First-principles data

Calculations on rock-salt SrS (Fm-3m) with r2SCAN, quasi-harmonic to first order yield a mean linear thermal expansion at 300 K by r2SCAN of 13.0 10⁻⁶/K, a mean linear thermal expansion from 300 to 1000 K by r2SCAN of 13.6 10⁻⁶/K and a mean Grüneisen parameter at 300 K by r2SCAN of 1.42. When it is measured, the linear thermal expansion coefficient is 14 10⁻⁶/K (rock salt, 298 K). Calculations on Li2HF (R-3m) with r2SCAN, quasi-harmonic to first order yield a mean linear thermal expansion at 300 K by r2SCAN of 37.3 10⁻⁶/K, a mean Grüneisen parameter at 300 K by r2SCAN of 1.54 and a thermal pressure coefficient at 300 K by r2SCAN of 5.22 MPa/K. With r2SCAN, quasi-harmonic to first order, we obtain for K4OBr2 (I4/mmm) a mean linear thermal expansion at 300 K by r2SCAN of 38.0 10⁻⁶/K, a mean Grüneisen parameter at 300 K by r2SCAN of 1.58 and a thermal pressure coefficient at 300 K by r2SCAN of 1.99 MPa/K. With r2SCAN, quasi-harmonic to first order, we obtain for Pa2Os3Al9 (Cmcm) a mean linear thermal expansion at 300 K by r2SCAN of 7.8 10⁻⁶/K, a mean linear thermal expansion from 300 to 1000 K by r2SCAN of 8.5 10⁻⁶/K, a mean Grüneisen parameter at 300 K by r2SCAN of 1.62 and a thermal pressure coefficient at 300 K by r2SCAN of 3.60 MPa/K. With r2SCAN, quasi-harmonic to first order, we obtain for La4Ge3 (I-43d) a mean linear thermal expansion at 300 K by r2SCAN of 10.1 10⁻⁶/K, a mean linear thermal expansion from 300 to 1000 K by r2SCAN of 10.0 10⁻⁶/K, a mean Grüneisen parameter at 300 K by r2SCAN of 1.13 and a thermal pressure coefficient at 300 K by r2SCAN of 1.55 MPa/K. Calculations on calcite-type AlBO3 with r2SCAN, quasi-harmonic to first order yield a mean linear thermal expansion at 300 K by r2SCAN of 5.3 10⁻⁶/K, a mean linear thermal expansion from 300 to 1000 K by r2SCAN of 7.2 10⁻⁶/K and a mean Grüneisen parameter at 300 K by r2SCAN of 1.17. With r2SCAN+rVV10, quasi-harmonic to first order, we obtain for KAgTe (P4/nmm) a mean linear thermal expansion at 300 K by r2SCAN of 30.1 10⁻⁶/K, a mean Grüneisen parameter at 300 K by r2SCAN with dispersion forces of 1.84 and a thermal pressure coefficient at 300 K by r2SCAN of 2.50 MPa/K. Calculations on NaLi4LuSi2O8 (Pbcm) with r2SCAN, quasi-harmonic to first order yield a mean linear thermal expansion at 300 K by r2SCAN of 11.5 10⁻⁶/K, a mean linear thermal expansion from 300 to 1000 K by r2SCAN of 13.8 10⁻⁶/K, a mean Grüneisen parameter at 300 K by r2SCAN of 1.25 and a thermal pressure coefficient at 300 K by r2SCAN of 3.40 MPa/K. With r2SCAN, quasi-harmonic to first order, we obtain for PrAgSn (P6_3mc) a mean linear thermal expansion at 300 K by r2SCAN of 14.5 10⁻⁶/K, a mean linear thermal expansion from 300 to 1000 K by r2SCAN of 14.8 10⁻⁶/K, a mean Grüneisen parameter at 300 K by r2SCAN of 1.90 and a thermal pressure coefficient at 300 K by r2SCAN of 2.98 MPa/K. Calculations on Ca2RhH6 (Fm-3m) with r2SCAN, quasi-harmonic to first order yield a mean linear thermal expansion at 300 K by r2SCAN of 17.7 10⁻⁶/K, a mean Grüneisen parameter at 300 K by r2SCAN of 1.46 and a thermal pressure coefficient at 300 K by r2SCAN of 2.84 MPa/K. Calculations on TmZn2 (Imma) with r2SCAN, quasi-harmonic to first order yield a mean linear thermal expansion at 300 K by r2SCAN of 14.7 10⁻⁶/K, a mean linear thermal expansion from 300 to 1000 K by r2SCAN of 15.1 10⁻⁶/K, a mean Grüneisen parameter at 300 K by r2SCAN of 1.60 and a thermal pressure coefficient at 300 K by r2SCAN of 3.44 MPa/K. Calculations on CaCu2S2 (P-3m1) with r2SCAN, quasi-harmonic to first order yield a mean linear thermal expansion at 300 K by r2SCAN of 20.6 10⁻⁶/K, a mean Grüneisen parameter at 300 K by r2SCAN of 2.23 and a thermal pressure coefficient at 300 K by r2SCAN of 5.01 MPa/K. With r2SCAN, quasi-harmonic to first order, we obtain for Al3B4N (Cm) a mean linear thermal expansion at 300 K by r2SCAN of 5.8 10⁻⁶/K, a mean linear thermal expansion from 300 to 1000 K by r2SCAN of 8.2 10⁻⁶/K and a mean Grüneisen parameter at 300 K by r2SCAN of 1.11. With r2SCAN, quasi-harmonic to first order, we obtain for matlockite-type SrClF (P4/nmm) a mean linear thermal expansion at 300 K by r2SCAN of 21.4 10⁻⁶/K and a mean Grüneisen parameter at 300 K by r2SCAN of 1.73. Calculations on TmRh4B4 (P42/nmc) with r2SCAN, quasi-harmonic to first order yield a mean linear thermal expansion at 300 K by r2SCAN of 8.0 10⁻⁶/K, a mean linear thermal expansion from 300 to 1000 K by r2SCAN of 9.2 10⁻⁶/K, a mean Grüneisen parameter at 300 K by r2SCAN of 1.93 and a thermal pressure coefficient at 300 K by r2SCAN of 5.81 MPa/K. With r2SCAN, quasi-harmonic to first order, we obtain for CaSiP2 (P2_12_12_1) a mean linear thermal expansion at 300 K by r2SCAN of 8.3 10⁻⁶/K, a mean linear thermal expansion from 300 to 1000 K by r2SCAN of 9.2 10⁻⁶/K, a mean Grüneisen parameter at 300 K by r2SCAN of 0.88, a thermal pressure coefficient at 300 K by r2SCAN of 1.45 MPa/K, a thermal expansion along a at 300 K by r2SCAN of 7.7 10⁻⁶/K and a thermal expansion along b at 300 K by r2SCAN of 9.6 10⁻⁶/K. Calculations on marcasite-type RuSb2 (Pnnm) with r2SCAN, quasi-harmonic to first order yield a mean linear thermal expansion at 300 K by r2SCAN of 7.3 10⁻⁶/K, a mean linear thermal expansion from 300 to 1000 K by r2SCAN of 7.6 10⁻⁶/K and a mean Grüneisen parameter at 300 K by r2SCAN of 1.46. Calculations on TmRu3B2 (P6/mmm) with r2SCAN, quasi-harmonic to first order yield a mean linear thermal expansion at 300 K by r2SCAN of 9.3 10⁻⁶/K, a mean linear thermal expansion from 300 to 1000 K by r2SCAN of 10.3 10⁻⁶/K, a mean Grüneisen parameter at 300 K by r2SCAN of 2.37, a thermal pressure coefficient at 300 K by r2SCAN of 6.56 MPa/K, a thermal expansion along a at 300 K by r2SCAN of 10.4 10⁻⁶/K and a thermal expansion along b at 300 K by r2SCAN of 10.4 10⁻⁶/K. Calculations on K4BeSb2 (R-3m) with r2SCAN+rVV10, quasi-harmonic to first order yield a mean linear thermal expansion at 300 K by r2SCAN of 24.1 10⁻⁶/K and a mean Grüneisen parameter at 300 K by r2SCAN of 1.07. With r2SCAN, quasi-harmonic to first order, we obtain for AuCu3-type YTl3 (Pm-3m) a mean linear thermal expansion at 300 K by r2SCAN of 21.7 10⁻⁶/K, a mean Grüneisen parameter at 300 K by r2SCAN of 2.22 and a thermal pressure coefficient at 300 K by r2SCAN of 3.46 MPa/K. Calculations on cubic NiP2 (Pa-3) with r2SCAN, quasi-harmonic to first order yield a mean linear thermal expansion at 300 K by r2SCAN of 7.3 10⁻⁶/K, a mean linear thermal expansion from 300 to 1000 K by r2SCAN of 8.4 10⁻⁶/K, a mean Grüneisen parameter at 300 K by r2SCAN of 1.31 and a thermal pressure coefficient at 300 K by r2SCAN of 3.34 MPa/K.